When TiMnRhGe (titanium manganese rhodium germanide) [F-43m] (under biaxial strain of -1.6% in the (001) plane) is calculated with DFT (r2SCAN), the strain energy is 8.823 meV atom⁻¹ and the mean in-plane stress (negative in compression) is -6.839 GPa. When HgZnSSe [P3m1] (biaxially strained by +3% in the (0001) plane, cell otherwise fixed) is calculated with optPBE-vdW, the strain energy is 13.45 meV atom⁻¹ and the mean in-plane stress (negative in compression) is 2.742 GPa. When MgSn5 intermetallic [P-62m] (ε_[0001] = +1.5%, uniaxial) is calculated with optB88-vdW (remark: doubtful), the strain energy is 1.048 meV atom⁻¹. We ran LAK on zinc-blende GaSb [F-43m] (+2.4% biaxial strain in the (111) plane, other dimensions held) and found that its strain energy is 12.75 meV atom⁻¹ and its mean in-plane stress (negative in compression) is 2.556 GPa. When TlSiS3 [P-31m] (under biaxial strain of +1% in the (0001) plane) is calculated with PET-OMAD-S+D3(BJ) (machine-learned potential), the strain energy is 1.554 meV atom⁻¹ and the mean in-plane stress (negative in compression) is 1.203 GPa. When Al3P2As [P3m1] (+0.75% biaxial strain in the (0001) plane) is calculated with DFT (PBEsol), the strain energy is 1.286 meV atom⁻¹ and the mean in-plane stress (negative in compression) is 1.301 GPa. When LaLu3N2Se2F2 [Cm] (under biaxial strain of -1% in the (010) plane) is calculated with DFT (PBEsol), the strain energy is 1.579 meV atom⁻¹ and the mean in-plane stress (negative in compression) is -1.386 GPa. When MgCu2SiSeTe3 [Cm] (under biaxial strain of +1.5% in the (001) plane) is calculated with DFT (r2SCAN), the strain energy is 2.403 meV atom⁻¹ and the mean in-plane stress (negative in compression) is 0.967 GPa. We ran DFT (r2SCAN) on KInS (potassium indium sulfide) [P21/m] (biaxially strained by +3% in the (001) plane, cell otherwise fixed) and found that its strain energy is 5.441 meV atom⁻¹ and its mean in-plane stress (negative in compression) is 0.901 GPa. When tetragonal perovskite SrHfO3 (under biaxial strain of +3% in the (100) plane) is calculated with DFT (PBEsol), the strain energy is 24.20 meV atom⁻¹ and the mean in-plane stress (negative in compression) is 9.103 GPa. We ran r2SCAN+D3(BJ) on Ca4AsSbO [I4mm] (under biaxial strain of +0.8% in the (100) plane) and found that its strain energy is 1.159 meV atom⁻¹ and its mean in-plane stress (negative in compression) is 0.957 GPa. We ran OFR2 on MgSO4 [I-4] (+1% uniaxial strain along [001], other dimensions held) and found that its strain energy is -0.056 meV atom⁻¹ and its uniaxial stress (tension positive) is 0.191 GPa.